r²SCAN predicts that a (100) thin film of iridium monoboride (approx. thickness 8 Å, Rh instead of the outermost Ir) has a density of states N(E) averaged over approximately EF ± 0.2 eV of 0.514 states/eV per atom.
GGA-PBEsol predicts that the (100) surface of CoCu3Al5 (I-4m2) (4.0 Å film) has a density of states N(E) averaged over approximately EF ± 0.2 eV of 0.573 states/eV per atom and a maximum local spin moment of 0.000 μ_B.
vdW-DF-cx predicts that the (010) surface plane of YHf₅N₆ (C2/m) (d_slab = 4.8 Å) has a density of states N(E) averaged over approximately EF ± 0.2 eV of 0.616 states/eV per atom.
HSE gives ErSF (P4/nmm) (remark: not the ground state) a density of states N(E) averaged over approximately EF ± 0.2 eV of 1.068 states/eV per atom, a spin polarization near EF of -96.65 % and a maximum local spin moment of 2.856 μ_B.
r²SCAN+SOC predicts that CaMg₅Ag₂ (Immm) has a density of states N(E) averaged over approximately EF ± 0.2 eV of 0.465 states/eV per atom.
r²SCAN predicts that the (001) surface plane of TaNb₂ (I4/mmm) (d_slab = 14.8 Å) has a density of states N(E) averaged over approximately EF ± 0.2 eV of 1.025 states/eV per atom.
r²SCAN+rVV10 predicts that the (101) surface of Mg4NiCu (P4/mcc) (4.0 Å film) (remark: doubtful) has a density of states N(E) averaged over approximately EF ± 0.2 eV of 0.508 states/eV per atom.
HSE gives the (100) surface plane of TiPd₇ (I4/mmm) (d_slab = 5.8 Å) a density of states N(E) averaged over approximately EF ± 0.2 eV of 0.487 states/eV per atom.
HSEsol gives a (110) thin film of ordered CoGa₀.₅Al₀.₅ (approx. thickness 8 Å, Mn instead of the outermost Al) a density of states N(E) averaged over approximately EF ± 0.2 eV of 0.344 states/eV per atom, a spin polarization near EF of -17.18 % and a maximum local spin moment of 3.919 μ_B.
r²SCAN predicts that the (100) surface plane of SrAgGe₃ (I4mm) (d_slab = 4.5 Å) (remark: doubtful) has a density of states N(E) averaged over approximately EF ± 0.2 eV of 0.550 states/eV per atom.
r²SCAN predicts that CaNiAsN (P4/nmm) has a density of states N(E) averaged over approximately EF ± 0.2 eV of 0.419 states/eV per atom.
rVV10 predicts that NiSe (R-3m) has a density of states N(E) averaged over approximately EF ± 0.2 eV of 0.823 states/eV per atom and an average band velocity magnitude at EF of 3.802 10⁵ m/s.
BLYP predicts that a (001) thin film of LaIrGe₂ (ca. 9 Å thick) has a density of states N(E) averaged over approximately EF ± 0.2 eV of 0.628 states/eV per atom.
GGA-PBEsol gives the (110) surface plane of MgHfPtPd (F4̄3m) (d_slab = 6.8 Å) a density of states N(E) averaged over approximately EF ± 0.2 eV of 0.623 states/eV per atom.
r²SCAN+SOC predicts that Nb₅Mo₄Al (P4/mmm) has a density of states N(E) averaged over approximately EF ± 0.2 eV of 0.524 states/eV per atom.
vdW-DF2 predicts that the (11-20) surface of AuAg3In (R3m) (10.4 Å film) has a density of states N(E) averaged over approximately EF ± 0.2 eV of 0.415 states/eV per atom.
WC gives the (001) surface plane of Pt₂GaSi (P2₁/m) (d_slab = 6.2 Å) a density of states N(E) averaged over approximately EF ± 0.2 eV of 0.377 states/eV per atom.
r²SCAN gives the (100) surface plane of YScSb (P4/nmm) (d_slab = 4.3 Å) a density of states N(E) averaged over approximately EF ± 0.2 eV of 1.444 states/eV per atom.
GGA-PBEsol gives a (001) thin film of TaNb₁₁ (ca. 15 Å thick) a density of states N(E) averaged over approximately EF ± 0.2 eV of 1.123 states/eV per atom.
HSE predicts that the (101̄1) surface plane of Mo₂Al (P3̄m1) (d_slab = 8.8 Å) has a density of states N(E) averaged over approximately EF ± 0.2 eV of 0.490 states/eV per atom.
GGA-PBEsol gives the (101̄0) surface plane of Ti₅Ru (P6₃/mmc) (d_slab = 4.7 Å) a density of states N(E) averaged over approximately EF ± 0.2 eV of 1.583 states/eV per atom.
r²SCAN predicts that the (0001) surface of Mn3Ga4 (R-3m) (13.0 Å film) has a density of states N(E) averaged over approximately EF ± 0.2 eV of 0.422 states/eV per atom, a spin polarization near EF of -16.44 % and a maximum local spin moment of 3.289 μ_B.
HSE12s gives the (010) surface plane of Pd₂Au₃Sn₂ (C2/m) (d_slab = 7.0 Å) (remark: doubtful) a density of states N(E) averaged over approximately EF ± 0.2 eV of 0.319 states/eV per atom.
HSE gives the (100) surface plane of MnNi₄Ge (C2/m) (d_slab = 15.0 Å) a density of states N(E) averaged over approximately EF ± 0.2 eV of 0.254 states/eV per atom, a spin polarization near EF of 2.67 % and a maximum local spin moment of 3.905 μ_B.
vdW-DF-C09 predicts that an isolated sheet of CaC₁₂ (P6/mmm) (thickness of 3 layers) has a density of states N(E) averaged over approximately EF ± 0.2 eV of 0.180 states/eV per atom.
DFT-LDA predicts that a (110) thin film of Sc₂PtPd (approx. thickness 9 Å, Ru instead of the outermost Pd) (remark: doubtful) has a density of states N(E) averaged over approximately EF ± 0.2 eV of 0.616 states/eV per atom.
GGA-PBEsol gives the (001) surface of SbVO4 (P21/c) (10.3 Å film) (remark: not the ground state) a density of states N(E) averaged over approximately EF ± 0.2 eV of 0.338 states/eV per atom, a spin polarization near EF of 93.60 % and a maximum local spin moment of 1.159 μ_B.
r²SCAN gives the (010) surface plane of Rh₄NiZn (C2/m) (d_slab = 7.9 Å) a density of states N(E) averaged over approximately EF ± 0.2 eV of 1.551 states/eV per atom.
HSEsol predicts that the (112̄0) surface plane of LaAu₂ZnGa₂ (P3̄m1) (d_slab = 8.8 Å) has a density of states N(E) averaged over approximately EF ± 0.2 eV of 0.510 states/eV per atom.
HISS predicts that the (110) surface plane of rutile molybdenum dioxide (P4₂/mnm) (d_slab = 6.9 Å) has a density of states N(E) averaged over approximately EF ± 0.2 eV of 0.359 states/eV per atom.
r²SCAN predicts that the (010) surface plane of strontium mononitride (C2/m) (d_slab = 9.3 Å) has a density of states N(E) averaged over approximately EF ± 0.2 eV of 0.479 states/eV per atom.
GGA-PBEsol predicts that the (110) surface of BaIrP (Cmce) (9.1 Å film) (remark: doubtful) has a density of states N(E) averaged over approximately EF ± 0.2 eV of 0.431 states/eV per atom.